{"compound": "ordered Sc0.5Al0.5N", "space_group": "#156", "system": "(0001) biaxial strain, ε = -1.5%", "method": "DFT (PBEsol)", "mean atomic volume [Å³ per atom]": 12.1}
{"compound": "HfTaC2", "space_group": "#123", "system": "1/1 superlattice", "method": "MACE-MPA-0 (machine-learned potential)", "mean atomic volume [Å³ per atom]": 11.8}